DFT results

[LDA] Ca3Nb3Ir6Al2Zn in F222 (remark: doubtful: it includes the strain energy of another functional's geometry): energy of mixing from CaNbIr2Al and CaNbIr2Zn in the I-4m2 structure = -4.712 meV/atom
[r2SCAN-L] Ca3Nb3Ir6AlZn2 in F222 (remark: doubtful: it includes the strain energy of another functional's geometry): energy of mixing from CaNbIr2Al and CaNbIr2Zn in the I-4m2 structure = -6.280 meV/atom